Simulation summary

Within HSEsol, gallium phosphide is found to have a lattice constant a of 5.424 Å. When GaP (F-43m) is measured, a = 5.45 Å (zincblende, 300 K). Tl2BiP2S7 (C2/c) was studied in HSE, where its lattice constant a equals 23.487 Å, its lattice parameter b equals 6.800 Å, its c lattice constant equals 19.248 Å and its crystallographic angle β equals 119.80 deg.